Calculations on Al on Si's site next to interstitial Fe in diamond cubic Si (Fd-3m) (net spin 4 μB at charge +1 and 3 μB at charge 0) with DD-r2SCAN yield a (+/0) CTL above the VBM of 0.14 eV and a (+/0) CTL below the CBM of 1.01 eV.

With G0W0@ωB97X-D3(BJ)//ωB97X-D3(BJ), we obtain for gaseous CoF(iPr-amd) (name: (N,N'-diisopropylacetamidinato)fluorocobalt) (remark: not checked against measurements) a negative of the energy of occupied level 13 relative to vacuum, counted from the highest, degenerate levels grouped of 12.5 eV, a negative of the energy of occupied level 14 relative to vacuum, counted from the highest, degenerate levels grouped of 12.5 eV, a negative of the energy of occupied level 15 relative to vacuum, counted from the highest, degenerate levels grouped of 12.5 eV, a negative of the energy of occupied level 16 relative to vacuum, counted from the highest, degenerate levels grouped of 12.5 eV, a negative of the energy of occupied level 17 relative to vacuum, counted from the highest, degenerate levels grouped of 12.7 eV and a negative of the energy of occupied level 18 relative to vacuum, counted from the highest, degenerate levels grouped of 12.7 eV.

With HSE06 on r2SCAN geometries, we obtain for an In atom (bonded to 6 O; 3.18 Å from the defect) at an O vacancy (charge 0; the missing O was bonded to 3 In; nearest metals In at 2.3 Å, In at 2.3 Å, In at 2.4 Å, In at 2.8 Å and In at 3.2 Å) in In-Zn-O in the amorphous phase (In:Zn at. ratio 5:1) (remark: such values missed their lab check, which had only other elements; a learned potential made the glass) a ¹¹⁵In nuclear quadrupole coupling constant (C_Q) of 180 MHz.

Calculations on vanadium substituting for Si complexed with H in an interstitial position in 4H-silicon carbide (4H polytype, charge -2, spin 1, on the quasi-cubic site of Si, about Cs symmetry, nucleus: Si with 4 C at 1.82 to 1.90 Å, 3.11 Å from the atom with the most spin, mean of 2 alike) with r2SCAN on HSE06 geometries (remark: the isotropic part lacks core polarization) yield a ²⁹Si isotropic hyperfine coupling constant of -20.4 MHz and an anisotropic part b of the silicon-29 hyperfine interaction (where A∥ = a + 2b) of -0.96 MHz.